DFT-PBEsol predicts that H8Ni3P2O12 (P21/c) (remark: without LO-TO splitting) has a highest zone-center phonon of 3037 cm⁻¹.
MACE-MPA-0 (machine-learned potential) predicts that trigonal PbZnS2O8 (P-3) (remark: without LO-TO splitting) has a highest zone-center phonon of 1080 cm⁻¹.
PET-OMat-S (machine-learned potential) gives rhombohedral Co2AgSi4 (R-3m) (remark: without LO-TO splitting) a highest zone-center phonon of 360 cm⁻¹.
SevenNet-0 (machine-learned potential) predicts that PbZn2SeTe2 (P3m1) (remark: without LO-TO splitting) has a highest zone-center phonon of 171 cm⁻¹.
PET-MAD-S 1.6+D3(BJ) (machine-learned potential) predicts that rhombohedral Cd2Zn2S3Se (R3m) (remark: without LO-TO splitting) has a highest zone-center phonon of 336 cm⁻¹.
DFT (r2SCAN) predicts that tetragonal SrMg2Ag2 (I4/mmm) (remark: without LO-TO splitting) has a highest zone-center phonon of 248 cm⁻¹.
DFT-PBEsol gives tetragonal Na2AlH5 (P4/mmm) (remark: without LO-TO splitting) a highest zone-center phonon of 1912 cm⁻¹.
DFT-PBEsol gives trigonal Hg3Zn5S6Te2 (P3m1) (remark: without LO-TO splitting) a highest zone-center phonon of 327 cm⁻¹.
PET-OMat-S+D3(BJ) (machine-learned potential) predicts that tetragonal YAgSe2 (P-42_1m) (remark: without LO-TO splitting) has a highest zone-center phonon of 201 cm⁻¹.
hybrid DFT (HSE06) gives tetragonal La2AlO2 (I4/mmm) (remark: without LO-TO splitting) a highest zone-center phonon of 447 cm⁻¹.
hybrid DFT (HSE06) gives TiCuFeAl (F-43m) (remark: without LO-TO splitting) a highest zone-center phonon of 319 cm⁻¹.
PET-OMat-S (machine-learned potential) predicts that tetragonal LaZn2GeSb (P4/nmm) (remark: without LO-TO splitting) has a highest zone-center phonon of 189 cm⁻¹.
PET-OMAD-S (machine-learned potential) predicts that tetragonal CsKNa2Zn4P4 (I4mm) (remark: without LO-TO splitting) has a highest zone-center phonon of 288 cm⁻¹.
DFT-PBEsol predicts that cubic Cs2ThBr6 (Fm-3m) (remark: without LO-TO splitting) has a highest zone-center phonon of 189 cm⁻¹.
DFT-PBEsol predicts that monoclinic Pd2AuIn4 (C2/m) (remark: without LO-TO splitting) has a highest zone-center phonon of 168 cm⁻¹.
PET-OMat-S (machine-learned potential) predicts that tetragonal Fe7Co5PtNi (P4mm) (remark: without LO-TO splitting) has a highest zone-center phonon of 267 cm⁻¹.
DFT-PBEsol predicts that trigonal K2LiCrH6 (P-3m1) (remark: without LO-TO splitting) has a highest zone-center phonon of 1514 cm⁻¹.
EAM (force field) gives tetragonal PdNiAu6 (I4/mmm) (remark: without LO-TO splitting) a highest zone-center phonon of 168 cm⁻¹.
SevenNet-0+D3(BJ) (machine-learned potential) gives orthorhombic Rb2SiSb2 (Ibam) (remark: without LO-TO splitting) a highest zone-center phonon of 304 cm⁻¹.
SevenNet-0 (machine-learned potential) gives orthorhombic NdCN2F (Cmcm) (remark: without LO-TO splitting) a highest zone-center phonon of 2043 cm⁻¹.
PET-OMat-S (machine-learned potential) gives Zr3Rh (Pm-3n) (remark: without LO-TO splitting) a highest zone-center phonon of 233 cm⁻¹.
DFT-PBEsol predicts that trigonal Mo2CrTaN4 (P-3m1) (remark: without LO-TO splitting) has a highest zone-center phonon of 613 cm⁻¹.
SevenNet-0 (machine-learned potential) gives orthorhombic CdSn2ZnO4 (Cmmm) (remark: without LO-TO splitting) a highest zone-center phonon of 500 cm⁻¹.
rVV10 predicts that monoclinic C10Cl4N4S4 (P2_1/c) (remark: without LO-TO splitting) has a highest zone-center phonon of 1482 cm⁻¹.
r2SCAN+D3(BJ) predicts that triclinic C18H4Cl4As4S4 (P-1) (remark: without LO-TO splitting) has a highest zone-center phonon of 3183 cm⁻¹.
Stillinger-Weber (force field) predicts that rhombohedral HgCd3STe3 (R3m) (remark: without LO-TO splitting) has a highest zone-center phonon of 335 cm⁻¹.
PET-OMat-S (machine-learned potential) gives orthorhombic Pd3Cu3Ga2 (Pmmm) (remark: without LO-TO splitting) a highest zone-center phonon of 219 cm⁻¹.
PET-OMat-S (machine-learned potential) predicts that monoclinic Pt3SiGe4 (Pm) (remark: without LO-TO splitting) has a highest zone-center phonon of 328 cm⁻¹.
rVV10 gives monoclinic C8H18As2O4 (C2/m) (remark: without LO-TO splitting) a highest zone-center phonon of 3110 cm⁻¹.
hybrid DFT (HSE06) gives tetragonal Ta2Cd (I4/mmm) (remark: without LO-TO splitting) a highest zone-center phonon of 170 cm⁻¹.
DFT-PBEsol gives trigonal CaSrSc4O8 (P-31m) (remark: without LO-TO splitting) a highest zone-center phonon of 852 cm⁻¹.
hybrid DFT (HSE06) gives orthorhombic TaVB4 (Pmma) (remark: without LO-TO splitting) a highest zone-center phonon of 966 cm⁻¹.